[hybrid DFT (HSE06)] Bi5 Sr8 Zn1 (space group I-4, no. 82), neutral H_i, 28-atom supercell, elemental reference states (remark: doubtful: it includes the strain energy of another functional's geometry): E_f = -0.6 eV
[PET-OMAD-S (machine-learned potential)] Mg5 Sc3 (space group Cmmm, no. 65), neutral V_Sc (14-fold site), 32-atom simulation cell, Mg-rich chemical potentials: E_f = 1.0 eV
[DFT (LDA)] N1 Pd1 Ti2 (space group P63/mmc, no. 194), neutral Pd_i, 32-atom supercell, elemental reference states (remark: doubtful: it includes the strain energy of another functional's geometry): E_f = 3.2 eV
[hybrid DFT (HSE06)] N2 Pb1 Ti4 Zn1 (space group P-6m2, no. 187), neutral V_N, 32-atom supercell, elemental reference states (remark: doubtful: it includes the strain energy of another functional's geometry): E_f = 4.4 eV
[PET-OMat-S (machine-learned potential)] Mg1 Pb3 Sn2 Te6 (space group P-1, no. 2), neutral V_Pb (site 2 of 2), 36-atom supercell, elemental reference states: E_f = 1.0 eV
[PET-OMat-S (machine-learned potential)] Al7 Cu1 Y2 (space group P4mm, no. 99), neutral V_Al (site 2 of 5), 30-atom supercell, elemental reference states: E_f = 0.6 eV
[r²SCAN+SOC] Hf3 N6 Nb2 Zr1 (space group P-6m2, no. 187), neutral V_Hf (site 1 of 2), 48-atom supercell, elemental reference states: E_f = 2.3 eV
[hybrid DFT (HSE06)] Hf1 Rh2 Zn1 (space group P4/mmm, no. 123), neutral C_i, 32-atom supercell, elemental reference states (remark: doubtful: it includes the strain energy of another functional's geometry): E_f = 3.4 eV
[hybrid DFT (HSE06)] Ca3 Cu1 Pt3 (space group Cmcm, no. 63), neutral C_i, 42-atom supercell, elemental reference states (remark: doubtful: it includes the strain energy of another functional's geometry): E_f = 2.1 eV
[DFT-PBEsol] Sn2BiSbSe5 (space group Cm), neutral Sn-on-Sb antisite, 36-atom cell, from the pure elements: E_f = -0.4 eV
[DFT-PBEsol] Hg1 Mg2 S5 Zn2 (space group Cm, no. 8), neutral V_S (next to 3 Mg and 1 Zn), 30-atom supercell, elemental reference states: E_f = 3.8 eV
[r²SCAN+rVV10] Cd5S2SeTe2 (space group Cm), neutral Se-on-S antisite (site 1 of 2), 30-atom cell, from the pure elements (remark: doubtful: it includes the strain energy of another functional's geometry): E_f = 0.1 eV
[PET-OMAD-S (machine-learned potential)] Hf2Ti3Rh (space group R-3m), neutral Ti-on-Hf antisite, 24-atom cell, from the pure elements: E_f = 0.3 eV
[hybrid DFT (HSE06)] Co3 Ir1 Si2 (space group Pmc21, no. 26), neutral V_Si (10-fold site), 24-atom supercell, elemental reference states (remark: doubtful: it includes the strain energy of another functional's geometry): E_f = 1.4 eV
[MACE-MPA-0 (machine-learned potential)] CdMn2Br6, neutral Cd vacancy in a sheet, 36-atom cell, from the pure elements: E_f = 1.7 eV
[mBEEF] Cs2 Ni3 S4 (space group Fmmm, no. 69), neutral S_i, 36-atom supercell, elemental reference states (remark: doubtful: it includes the strain energy of another functional's geometry): E_f = 0.6 eV
[DFT-PBEsol] Au1 Mg4 Pd1 Pt2 (space group R-3m, no. 166), neutral Au_Pt, 32-atom supercell, elemental reference states: E_f = 0.4 eV
[DFT (LDA)] PbCdSnTe3 (space group P1), neutral Cd vacancy (site 1 of 2), 36-atom cell, from the pure elements (remark: doubtful: it includes the strain energy of another functional's geometry): E_f = 0.9 eV
[PET-OMat-S (machine-learned potential)] Ga1 Pd6 Zr1 (space group P4/mmm, no. 123), neutral V_Pd (next to 8 Pd and 4 Zr), 32-atom supercell, elemental reference states: E_f = 1.9 eV
[PET-MAD-S 1.6 (machine-learned potential)] Au1 C2 Nb4 Si1 (space group P-6m2, no. 187), neutral Si_C, 32-atom supercell, elemental reference states: E_f = 2.7 eV
[DFT (r2SCAN)] Mo5 Ta2 Ti1 (space group I4/mmm, no. 139), neutral V_Mo (next to 8 Mo), 32-atom supercell, elemental reference states: E_f = 4.6 eV
[WC] LaFe2Ga9 (space group P6/mmm), neutral Ga interstitial, 24-atom cell, from the pure elements (remark: doubtful: it includes the strain energy of another functional's geometry): E_f = 1.5 eV
[DFT-PBEsol] V3S5 (space group P1), neutral S vacancy (site 1 of 10), 32-atom cell, V-rich: E_f = 1.0 eV
[DFT (r2SCAN)] Ag4 Ti3 (space group I4/mmm, no. 139), neutral Ag_Ti (next to 6 Ag and 8 Ti), 35-atom simulation cell, Ag-rich chemical potentials (remark: doubtful): E_f = 1.2 eV
[OFR2] B5 Fe12 Si1 (space group Immm, no. 71), neutral Si_Fe (14-fold site), 36-atom supercell, elemental reference states (remark: doubtful: it includes the strain energy of another functional's geometry): E_f = 1.2 eV
[DFT (r2SCAN)] Al1 As1 Ga4 Sb4 (space group Cm, no. 8), neutral V_Ga (site 4 of 4), 30-atom supercell, elemental reference states: E_f = 2.6 eV
[PET-OMat-S (machine-learned potential)] Ag2 Ca3 P4 Zn2 (space group P-3m1, no. 164), neutral Ag_P (3-fold site), 33-atom supercell, elemental reference states: E_f = 2.7 eV
[PET-OMAD-S (machine-learned potential)] Al1 C1 Nb1 Zr1 (space group P-6m2, no. 187), neutral H_i, 32-atom supercell, elemental reference states: E_f = -0.4 eV
[PET-MAD-S 1.6 (machine-learned potential)] HfZrTiPd2Ni2As4 (space group Pm), neutral As vacancy (7-fold site), 44-atom cell, from the pure elements: E_f = 2.8 eV
[HSE06+D3(BJ)] dicopper telluride (space group C2/m, no. 12), neutral Te_Cu (11-fold site), 24-atom simulation cell, Cu-rich chemical potentials (remark: doubtful: it includes the strain energy of another functional's geometry): E_f = 2.1 eV
[DFT-PBEsol] V2AlN (space group R-3m), neutral V-on-Al antisite, 28-atom cell, from the pure elements: E_f = -0.2 eV
[hybrid DFT (HSE06)] MoGa3 (space group P42/mnm), neutral H interstitial, 32-atom cell, Ga-rich (remark: doubtful: it includes the strain energy of another functional's geometry): E_f = 0.3 eV